Simulation summary

Compound  Case  Method  Remark  Result
(001)-oriented polar orthorhombic Hf₀.₅Zr₀.₅O₂ (space group Pca2_1) between short-circuited (110)-oriented tungsten electrodes  8 cation planes thick, ordered alloy, bcc W strained to fit the film, abrupt single-domain model, polarization counted from cubic fluorite, with 1/2 H added for each outermost cation at its top interface, at the top electrode  PBEsol on r²SCAN+rVV10 geometries  the same calculation in r2SCAN+rVV10 missed its lab check; includes any change in the interface's bonding  change in electron barrier height on polarisation reversal (pointing away from the electrode minus towards it) -0.11 eV
a shorted capacitor of polar (Pca21) Hf0.5Zr0.5O2 (001) between Mo(110) electrodes  8 cation planes thick, ordered alloy, bcc Mo strained to fit the film, abrupt single-domain model, polarization counted from cubic fluorite, with 1 O added for each outermost cation at its top interface, at the top electrode  r²SCAN+rVV10  this method missed its lab check; includes any change in the interface's bonding  change in electron barrier height on polarisation reversal (pointing away from the electrode minus towards it) 0.34 eV; effective charge-screening length l_eff 0.029 angstrom